DFT results

rubidium actinium osmium oxide Rb<sub>2</sub>AcOsO<sub>6</sub> (Fm-3m, #225), (110) facet, 6.1 Å slab; HSE06; calculated E<sub>gap</sub> 0.00 eV
W-Rh compound WRh, (110) thin film, t<sub>film</sub> ≈ 8 Å, surface ∥ parent {100}_cubic, outermost Rh → Ir; WC; work function φ 5.09 eV
ZrSn<sub>4</sub>S<sub>6</sub>Se<sub>4</sub> (P3m1, #156), P dopant on a S site (PS) (site 4 of 6), on 1 of 18 sublattice sites; r2SCAN+D3(BJ); M<sub>tot</sub> per cell 1 μB; max. atomic spin moment m<sub>s</sub> 0.456 μB
La<sub>5</sub>Y<sub>3</sub>Bi<sub>4</sub>As<sub>2</sub>Te<sub>2</sub> (Cm, #8); MACE-MPA-0 (machine-learned potential); compression modulus 52 GPa
Sb<sub>2</sub>Te<sub>5</sub>, neutral Sb monovacancy (VSb) in a sheet, periodic cell with 35 atoms; PBEsol; out-of-plane distance between the outermost atoms 4.442 angstrom; mean radial displacement of the defect's first coordination shell (positive outward) -0.854 angstrom; maximum host-atom displacement 2.356 angstrom
Ba2GeNAs (P21/m); HSE12; calculated direct gap E<sub>g</sub>,dir 0.916 eV
Ca-Bi compound CaBi (P4/mmm, #123), (110) facet, 10.5 Å slab; r²SCAN (remark: doubtful); density of states N(E) averaged over approximately E<sub>F</sub> ± 0.2 eV 0.288 states/eV per atom
Pd<sub>6</sub>Sb<sub>2</sub>P (P31m, #157), neutral Pd monovacancy (VPd) (11-fold site), 27 atoms per supercell, pure elements as reference; r2SCAN+rVV10; formation energy E<sub>f</sub> 0.52 eV
Rh2O3(II)-type Fe2O3 (Pbcn), (100) surface, 3.4 Å film; PBEsol (remark: doubtful); work function φ 5.16 eV [measured: Fe2O3 (R-3c): work function 3.82 eV (Richardson constant A = 1.16e-2 A/cm2/K2, thermionic emission)]
(010) Ba<sub>3</sub>NF<sub>3</sub> surface (P2<sub>1</sub>/m, #11), 10.0 Å slab; HISS; conduction band minimum below the vacuum level 0.88 eV
(10-10) In<sub>3</sub>P<sub>2</sub>As surface (P6<sub>3</sub>mc, #186), 7.3 Å slab; HSEsol; conduction band minimum below the vacuum level 3.84 eV
Nb-Mo-Al compound NbMo<sub>11</sub>Al<sub>4</sub> (Amm2, #38), Cd dopant on an Al site (CdAl) (next to 11 Mo and 1 Nb), on 1 of 8 sublattice sites; HSE06; ΔE<sub>sub</sub> 2.59 eV
Pt4S2Se3Te3 (Pm); vdW-DF3-opt2; density of states N(E) averaged over approximately E<sub>F</sub> ± 0.4 eV 0.305 states/eV per atom
Nb4ReMo (P2/m); PBEsol; volume 16.5 Å3/atom
Au9Sn (C2/m), (100) surface, 4.7 Å film; r²SCAN; density of states N(E) averaged over approximately E<sub>F</sub> ± 0.2 eV 0.266 states/eV per atom
Cu-In-Sn compound CuInSn<sub>2</sub> (P4/mmm, #123), (110) facet, 4.5 Å slab; r²SCAN; mean nearest-neighbour distance 2.809 angstrom; slab thickness between the outermost nuclei 2.428 angstrom; separation of the closest pair of atoms 2.639 angstrom
In<sub>2</sub>Ga<sub>5</sub>As<sub>6</sub>Sb (R3m, #160), neutral O interstitial (O<sub>i</sub>), periodic cell with 42 atoms; r²SCAN; maximum host-atom displacement 0.470 angstrom
Fr<sub>2</sub>HgF<sub>2</sub>Cl<sub>2</sub> (I4/mmm, #139); HSE06; calculated direct gap E<sub>g</sub>,dir 4.744 eV; harmonic mean of the directional hole effective masses 1.868 mₑ
barium bismuth oxide BaBi<sub>2</sub>O<sub>6</sub> (P-31m, #162), (11-20) facet, 5.6 Å slab; MACE-MPA-0 (machine-learned potential); surface formation energy 0.70 J m⁻²
Nb3Au (Pm-3n), Rh substituting for Au, 1 in 8; HSE06; ΔE<sub>sub</sub> -1.27 eV
CuAl2-type CuIn<sub>2</sub> (I4/mcm, #140); HSE06; density of states N(E) averaged over approximately E<sub>F</sub> ± 0.4 eV 0.302 states/eV per atom
Ni-Ag-Cu compound NiAgCu<sub>2</sub> (I4/mmm, #139), (100) facet, 5.6 Å slab; TM; work function φ 4.68 eV
palladium bismuth telluride Pd<sub>7</sub>BiTe<sub>2</sub> (I4/mmm, #139), (100) facet, 6.5 Å slab; r²SCAN; work function φ 4.50 eV
Ti<sub>5</sub>GeSi<sub>2</sub> (Fmmm, #69), neutral Ge-on-Ti antisite (GeTi) (14-fold site), periodic cell with 32 atoms; r2SCAN+SOC; density of states N(E) averaged over approximately E<sub>F</sub> ± 0.4 eV 0.857 states/eV per atom